{"formula": "gaseous Ni(CH3NC(CH2)NCH3)(Me-amd)", "case": "Me-amd: N,N'-dimethylacetamidinate", "xc": "ωB97X-D3(BJ)", "dipole moment [D]": 2.37}
{"formula": "NH2 on the fully Ge–H terminated Ge(110) surface", "case": "coverage 0.74 per nm², reacted: NH3 (with H from the surface, unbound)", "xc": "rev-vdW-DF2//r²SCAN+rVV10", "remark": "not checked against measurements; other products may be lower", "reactive adsorption energy from the gas (negative if exothermic) [eV]": -2.07}
{"formula": "V-doped 2H-WSe2 (P63/mmc, 12.5% of W sites substituted, 2.0×10²¹ cm⁻³)", "case": "ordered uncharged dopants in a bulk layered crystal, r2SCAN+rVV10-optimized lattice of the undoped material, spin-orbit effects ignored", "xc": "TASK on r²SCAN+rVV10 geometries", "remark": "the same calculation in HSE06 missed its lab check; the sampled k-points may miss some valleys", "hole optical effective mass (undoped host, same hole concentration, jellium background) [m₀]": 0.873, "unscreened plasma frequency ħω_p (undoped host, same hole density, compensating jellium) [eV]": 1.78}
{"formula": "decomposition of SiH3Cl* to SiH2Cl* + H* on Ru/Si-terminated RuSi(110) in the CsCl structure type, preloaded with 13.4 O/nm²", "case": "0.97 nm² of surface per periodic cell", "xc": "harmonic transition-state theory on r²SCAN+rVV10//rev-vdW-DF2", "remark": "the same calculation in rev-vdW-DF2 missed its lab check on clean surfaces' barriers; the layer has a lower arrangement that the search missed; the surface itself rearranges; counts from the reactant's rearranged layer; may include a further rebuilding of the surface; may be too fast, as any rise to the separated fragments isn't counted", "log10(reaction probability per collision from the gas) at 300 °C, site blocking by the layer ignored": -14.6}
{"formula": "Pca2_1 HfO2 (101) slab in vacuum (6 cation layers)", "case": "1 O²⁻ relocated to the positive face from the negative face for every 73 Å², 1 by 2 surface cell, polar direction parallel to c", "xc": "PBEsol on r²SCAN+rVV10 geometries", "remark": "not checked against measurements; the bare film is only metastable", "energy change relative to the bare film per pair of surface charges added (negative = favorable) [eV]": -1.797}
{"formula": "tungsten carbide", "sg": "P-6m2", "case": "vacancy-assisted Y migration, occupying the W lattice site, associated with a missing W atom", "xc": "optB86b-vdW on r²SCAN geometries", "remark": "not checked against measurements; activation energies built on it missed their lab check", "migration barrier within the (001) plane [eV]": 4.29, "upper bound on the migration barrier for three-dimensional diffusion [eV]": 4.41, "highest saddle-point energy for solute jumps, relative to the most stable solute–vacancy pair [eV]": 1.36}
{"formula": "amorphous In-Ga-Zn oxide (In:Ga:Zn = 3:2:1)", "case": "O atom (of a hydroxyl; neighbours In at 2.07 Å (which has 5 O), In at 2.14 Å (6 O); H at 0.976 Å; 0.98 Å from the defect) at interstitial H (charge +1; as a hydroxyl; nearest metals In at 2.6 Å, Ga at 2.6 Å, In at 2.8 Å, In at 3.1 Å and In at 3.1 Å)", "xc": "r²SCAN with a full core hole", "remark": "such values missed their lab check; a learned potential made the glass; includes a lasting rearrangement of the glass", "oxygen K-edge absorption threshold shift ΔE relative to the same atom in the absence of the defect [eV]": 0.71, "O K-edge absorption centroid shift relative to the same atom without the defect [eV]": 0.99}
{"formula": "Ga-site vacancy with H added, near the interface of pseudomorphic Al0.25Ga0.75N on GaN(0001)", "case": "4.2 Å into the Al0.25Ga0.75N from interface 1, the Ga face, (0001), of GaN against Al0.25Ga0.75N", "xc": "r2SCAN", "remark": "one site in one model; the defect moves or rebonds away from this site; a broken-symmetry spin state; not checked against measurements", "binding energy relative to an isolated H atom (positive if bound) with the Fermi level at the valence band maximum of GaN [eV]": 4.62}